Calculated properties

Calculations on MgCd2SnO4 (P3m1) with SevenNet-0 (machine-learned potential) yield a mean atomic volume of 16 Å3/atom.
In experiments on NaSbO3 (ilmenite, R-3) at ambient pressure, the band gap is 3.6 eV. With LDA, we obtain for NaSbO3 (P4/mbm) (at 8 GPa) a calculated band gap of 1.4 eV.
With rVV10, we obtain for WNb<sub>3</sub>Se<sub>4</sub>Te<sub>4</sub> (P3m1) a mean atomic volume of 25 Å3/atom.
With PET-OMAD-S (machine-learned potential), we obtain for Nb<sub>3</sub>VC<sub>2</sub>N<sub>2</sub> (P3m1) a mean atomic volume of 10 Å3/atom.